* orthorhombic ordered Cd0.8Hg0.2Se (Imm2): Stillinger-Weber (force field) V/N 27.8 Å3/atom